O transfer from adsorbed cyclo[CH(O)CH2CH2CHCHCH2CH2CH] to the Rh(100) surface to form adsorbed cod, cod: 1,5-cyclooctadiene by harmonic transition-state theory on RPBE//rev-vdW-DF2 => log10 of the forward rate constant in s⁻¹ (200 °C) 5.1, log10 of the forward rate constant in s⁻¹ (300 °C) 6.6, log10 of the forward rate constant in s⁻¹ (400 °C) 7.7, log10 of the backward rate constant in s⁻¹ (300 °C, per site at unit coverages) 1.4
a Si dangling bond (backed by three O) near the interface of SiO2 on Si0.75Ge0.25(110) strained to Si, 4.3 Å into the amorphous SiO2 from interface 2, total charge 0, reaction: Si-H + HCl → Si-Cl + H2 by r2SCAN meta-GGA (remark: one path at one site in one model; the reactants have a lower arrangement; only H's modes are counted; not checked against measurements) => zero-point correction to the forward barrier (with hydrogen) -0.078 eV, zero-point correction to the forward barrier (with deuterium) -0.055 eV, zero-point correction to the reverse barrier (with hydrogen) 0.020 eV, zero-point correction to the reverse barrier (with deuterium) 0.014 eV, zero-point correction to the reaction energy (with hydrogen) -0.098 eV, zero-point correction to the reaction energy (with deuterium) -0.070 eV
non-polar orthorhombic (Pbcn) HfO2 with C on 3.12% of the anion sites and compensating vacancies on 3.12% of the O sites, σ = 0, Hf32C2O60 supercell by r2SCAN meta-GGA (remark: not checked against measurements) => energy relative to the polar Pca21 phase 56.6 meV per formula unit
a-InZnO (In:Zn = 2:1), Zn atom (neighbours O at 1.83, 1.85 and 2.01 Å; nearest metal In at 2.82 Å; 3.11 Å from the defect) at interstitial H (charge +1; as a hydroxyl; nearest metals Zn at 2.5 Å, In at 2.6 Å, In at 2.7 Å, In at 3.1 Å and Zn at 3.1 Å) by r2SCAN meta-GGA (remark: not checked against measurements; a learned potential made the glass; includes a lasting rearrangement of the glass; without the cell's charged background, about 0.2 eV higher per unit of positive charge; with the core hole its sign may differ) => initial-state Zn 1s binding-energy shift (relative to its element's mean in the defect-free film) 0.93 eV, initial-state Zn 1s binding-energy shift (relative to the same atom without the defect) 0.67 eV